Simulation summary

| crystal | functional | remark | result |
|---|---|---|---|
| non-crystalline Zr₀.₅₄La₀.₂₇Ti₀.₁₉O₁.₈₆ | DFT-r2SCAN | a learned potential made the glass | DC dielectric constant 24.3 |
| non-crystalline In₀.₇Mg₀.₁₇Si₀.₁₃O₁.₄₈ | r2SCAN with HSE06's shift | a learned potential made the glass | refractive index at 633 nm 1.989 |
| non-crystalline Te₀.₄₅Si₀.₂₈S₀.₂₂Ge₀.₀₅ | r2SCAN+rVV10 | a learned potential made the glass | density ρ 3.786 g/cm³; Young's modulus of elasticity 16.1 GPa; ⟨CN⟩ 2.67; bond length averaged over all bonds 2.426 Å; energy of formation -0.176 eV/atom |
| non-crystalline Si₀.₅₇Ta₀.₂₃Al₀.₂O₂.₀₂ | a learned potential | - | density ρ 3.389 g/cm³; total atomic number density 64.59 atoms/nm³; cation coordination number (average) 4.252 |
| non-crystalline Ge₀.₄Te₀.₃₈Sb₀.₂₂ | r2SCAN with HSE06's shift | a learned potential made the glass; this method failed a lab check: Tauc gap, between like materials | calculated E_Tauc 0.347 eV |
| amorphous Al92Y8 oxide | DFT-r2SCAN | a learned potential made the glass | DC dielectric constant 9.42 |
| non-crystalline hafnium aluminum oxynitride (Hf₀.₅₈Al₀.₄₂O₁.₁₇₂N₀.₄₁₂) | DFT-r2SCAN | a learned potential made the glass | DC dielectric constant 16.4 |
| non-crystalline Si₀.₇K₀.₃O₁.₅₅ | DFT-r2SCAN | a learned potential made the glass | DC dielectric constant 5.58 |
| amorphous Fe69Si17B14 | DFT-r2SCAN | a learned potential made the glass | density ρ 6.829 g/cm³; ⟨CN⟩ 12.0; bond length averaged over all bonds 2.492 Å; energy of formation -0.0643 eV/atom |
| non-crystalline Si₀.₇₃Al₀.₁₇Ge₀.₁O₁.₉₂ | r2SCAN with HSE06's shift | a learned potential made the glass | calculated E_Tauc 5.95 eV; refractive index at 633 nm 1.497 |
| non-crystalline Te₀.₃₆Sb₀.₃₄Se₀.₃ | r2SCAN with HSE06's shift | a learned potential made the glass; this method failed a lab check: Tauc gap, between like materials | calculated E_Tauc 0.771 eV |
| amorphous Zr71Nb19Ta10 oxide | r2SCAN+rVV10 | a learned potential made the glass | density ρ 5.704 g/cm³; Young's modulus of elasticity 119 GPa; avg. CN of cations 6.41; bond length averaged over all bonds 2.098 Å; energy of formation -3.42 eV/atom |
| non-crystalline Sn₀.₃₇Zn₀.₂₅Si₀.₂Ga₀.₁₈O₁.₆₆ | DFT-r2SCAN | a learned potential made the glass | DC dielectric constant 11.8 |
| amorphous Sn57Hf24Zn11Ga8 oxide | DFT-r2SCAN | a learned potential made the glass | DC dielectric constant 16.6 |
| non-crystalline Ge₀.₅Te₀.₃₄S₀.₁₆ | r2SCAN with HSE06's shift | a learned potential made the glass | refractive index at 1550 nm 4.196 |
| amorphous Si72H20C8 at 2.200 g/cm³ | r2SCAN with HSE06's shift | a learned potential made the glass; this method failed a lab check: refractive index | refractive index at 633 nm 3.959 |
| non-crystalline tin indium zinc oxide (In/(Sn+In+Zn) = 0.4, Zn/(Sn+In+Zn) = 0.07) | DFT-r2SCAN | a learned potential made the glass | DC dielectric constant 14.8 |
| non-crystalline silicon aluminum zirconium boron oxynitride (Si₀.₆Al₀.₂₁Zr₀.₁B₀.₀₉O₁.₄₃₉N₀.₂₇₄) | r2SCAN with HSE06's shift | a learned potential made the glass | calculated E_Tauc 4.94 eV; refractive index at 633 nm 1.659 |
| non-crystalline Se₀.₅Te₀.₄₅Sb₀.₀₅ | r2SCAN with HSE06's shift | a learned potential made the glass | refractive index at 1550 nm 4.183 |
| non-crystalline Se₀.₄₂S₀.₂₄Ge₀.₂₃Sb₀.₁₁ | DFT-r2SCAN | a learned potential made the glass | DC dielectric constant 9.64 |
| non-crystalline Hf₀.₇₁Al₀.₁₆Ta₀.₀₈Zr₀.₀₅O₁.₉₆ | DFT-r2SCAN | a learned potential made the glass | DC dielectric constant 17.8 |
| non-crystalline hafnium silicon zirconium oxynitride (Hf₀.₇₇Si₀.₁₅Zr₀.₀₈O₀.₉₅₉N₀.₆₉₄) | DFT-r2SCAN | a learned potential made the glass | DC dielectric constant 22.0 |
| non-crystalline Zr₀.₅₉Hf₀.₃₄Ba₀.₀₇O₁.₉₃ | r2SCAN with HSE06's shift | a learned potential made the glass | calculated E_Tauc 5.21 eV; refractive index at 633 nm 2.102 |
| non-crystalline Sn₀.₄₆Zn₀.₃₅W₀.₁₉O₁.₈₄ | DFT-r2SCAN | a learned potential made the glass | DC dielectric constant 14.6 |
| non-crystalline S₀.₅₅As₀.₂₇Ga₀.₁Ge₀.₀₈ | DFT-HSE06 | a learned potential made the glass | calculated gap without tail states 2.54 eV |
| amorphous Fe88P12 | DFT-r2SCAN | a learned potential made the glass | density ρ 7.288 g/cm³; ⟨CN⟩ 12.4; bond length averaged over all bonds 2.575 Å; energy of formation -0.0144 eV/atom |
| non-crystalline Si₀.₅₃Mg₀.₃₄Y₀.₁₃O₁.₅₉ | DFT-r2SCAN | a learned potential made the glass | DC dielectric constant 7.67 |
| non-crystalline Al₀.₇₆Hf₀.₁₂Si₀.₁₂Ox | r2SCAN with HSE06's shift | a learned potential made the glass | calculated E_Tauc 6.00 eV; refractive index at 633 nm 1.724 |
| non-crystalline Si₀.₅₃Ca₀.₃Sr₀.₁₇O₁.₅₃ | r2SCAN with HSE06's shift | a learned potential made the glass | calculated E_Tauc 6.15 eV; refractive index at 633 nm 1.626 |
| amorphous Al38Hf36La26 oxynitride with 50% N | r2SCAN+rVV10 | a learned potential made the glass | density ρ 6.650 g/cm³; Young's modulus of elasticity 128 GPa; avg. CN of cations 5.19; bond length averaged over all bonds 2.168 Å; energy of formation -2.51 eV/atom |
| non-crystalline Ta₀.₄₅Ti₀.₃₇Hf₀.₁₈O₂.₂₃ | DFT-r2SCAN | a learned potential made the glass | DC dielectric constant 21.4 |
| amorphous Hf71Al29 oxide | r2SCAN+rVV10 | a learned potential made the glass | density ρ 8.080 g/cm³; Young's modulus of elasticity 163 GPa; avg. CN of cations 5.95; bond length averaged over all bonds 2.043 Å; energy of formation -3.60 eV/atom |